Computed values

interstitial H in amorphous InGaZnO4 (cooled at 3 K/ps) (mean over O sites bonded to 2 In + 1 Ga + 1 Zn) was studied in DFT (r2SCAN) (remark: a learned potential made the glass; not checked against measurements), where its relative site energy versus the average O site (q = +1) equals 0.06 eV. Within DFT (r2SCAN), interstitial F in Ag (Fm-3m) (in the lowest form on its migration path) (remark: the same calculation in PBEsol missed its lab check) is found to have an Ω_rel of 17.7 Å^3. Within ωB97M-V//ωB97X-D3(BJ), the gas-phase ion-pair formation e⁻ + FeF2(CO) → FeF2⁻ + CO⁺ + e⁻ (remark: not checked against measurements) is found to have a thermodynamic threshold energy at 0 K of 13.13 eV. Within rev-vdW-DF2, the reaction cyclo[CCHCHCHCH]* → cyclo[CCCHCHCH]* + H* on Mo(111) is found to have a C–H distance in the transition state, breaking bond of 1.45 Å, an absolute value of the transition-state imaginary frequency, frozen slab of 799 1/cm, a Q_ads^TS (Bader, net) of -1.60 e and a zero-point energy contribution to the forward activation barrier of -0.19 eV. hexagonal LiPd (P-6m2) (geometry optimized at the r²SCAN level) was studied in r2SCAN + Boltzmann transport with a constant mean free path (remark: this method missed its lab check; so anisotropic that a polycrystal's value can lie far from the mean), where its Hall carrier density at 295 K from the absolute value of the average Hall coefficient equals 3.59 ×10²² cm⁻³ and its μ_H/λ at 295 K (mean free path λ in nm) equals 1.46 cm² V⁻¹ s⁻¹. Zn(acac)2 adsorbed on hydroxylated α-Al2O3(0001), with 15.3 bridging OH per nm² (coverage 0.73 per nm², intact) was studied in r2SCAN+rVV10, where its shortest bond from adsorbate Zn to surface O equals 2.05 Å, its min. d(H···O), H-bond with surface O-H as the donor equals 1.87 Å, its largest change in zinc-oxygen bond length on adsorption equals 0.095 Å and its largest change in carbon-hydrogen bond length on adsorption equals 0.010 Å. The reaction [C4H4S]* + Ru(tmm)(CO)3 → [C4H4S]Ru(tmm)(CO)2* + CO (Ru(tmm)(CO)3 = tricarbonyl(trimethylenemethane)ruthenium) at a full inhibitor layer of thiophene (bound by thiophene → C4H4S*; 2.5 per nm²), less one molecule per cell, on bare Ru(0001) (1.57 nm² cell, gas at 10 Pa) was studied in transition-state theory on optB88-vdW//r2SCAN+rVV10 (remark: not checked against measurements; from a constrained structure, not a true saddle; other bonds change too; the top may be a constrained point on the way into the layer; with estimated vibrations), where its log10 of the site-normalized net reaction rate in s⁻¹ at 150 °C, with competing channels neglected equals 1.7, its log10 of the site-normalized net reaction rate in s⁻¹ at 250 °C, with competing channels neglected equals 1.0 and its log10 of the site-normalized net reaction rate in s⁻¹ at 350 °C, with competing channels neglected equals 0.6. Within RPBE-D3//r2SCAN+rVV10, acetic acid adsorbed on chlorinated monoclinic HfO2(-111), with 2.3 terminal Cl and 6.9 bridging Cl per nm² (molecular adsorption, coverage 0.76 nm⁻²) (remark: not checked against measurements) is found to have an electronic adsorption energy ΔE_ads, exothermic negative of -0.26 eV. The reaction O-H* + MoCl5 → O-MoCl4* + HCl at a full inhibitor layer of bis(dimethylamino)dimethylsilane (bound by SiMe2(NMe2)2 + H* → SiC4H12N* + C2H7N; 2.1 per nm²), less one molecule per cell, on amorphous SiO2 film surface with an areal OH density of 4.1/nm² (supercell area 1.45 nm², p_gas = 10 Pa) was studied in transition-state theory on r2SCAN+rVV10 (remark: not checked against measurements; one patch of a glass that a learned potential made; the reference layer relaxed to a lower form; the slab has a lower form; with estimated vibrations), where its base-10 logarithm of the product desorption rate constant in s⁻¹ at 400 °C equals 12.8 and its log10 of the reactive sticking coefficient at 400 °C equals -4.8. A surface C atom (bonded to 4 Si; 0.6 Å below the surface's top heavy atom; one of 12 alike) of Si-face 4H-SiC(0001) with 1 ML of H in on-top sites was studied in HSE06 ΔSCF on r2SCAN+rVV10 geometries, where its C 1s ionization potential (IP, relative to vacuum, aligned to one experimental line) equals 288.08 eV and its carbon 1s core-electron binding energy shift (ΔCEBE) from the same level in the substrate equals 0.04 eV. Within optB88-vdW//rev-vdW-DF2, CH3Br on the Si-terminated (021) facet of TiSi2 in the C49 structure (axis convention a < c < b) (remark: the same calculation in rev-vdW-DF2 missed its lab check on binding energies) is found to have a G_ads (harmonic), 10 Pa, 200 °C of 0.70 eV, a G_ads (harmonic), 10 Pa, 300 °C of 0.92 eV and a G_ads (harmonic), 10 Pa, 400 °C of 1.14 eV. Within PBEsol on r2SCAN geometries, the γ-line for a rigid shift of 1/2[11-1] on the (011) plane of tetragonal indium (In) (I4/mmm) (remark: not checked against measurements) is found to have an unstable stacking energy, atoms relaxed laterally as well as along the fault normal of 93.1 mJ/m².